* V3B2 in P4/mbm: DFT (r2SCAN) refractive index at 589 nm 3.581, refractive index at 193 nm 1.909
* TlVBr6 in F-43m: DFT (r2SCAN) (remark: doubtful: two programs disagree under PBEsol) refractive index at 589 nm 1.527
* WAlSe4 in C2/m: DFT (r2SCAN) (remark: doubtful: two programs disagree under PBEsol) refractive index at 589 nm 3.010
* Ta3Mo5 in R32: DFT (r2SCAN) (remark: doubtful: two programs disagree under PBEsol) refractive index at 589 nm 3.659, extinction coefficient at 589 nm 4.409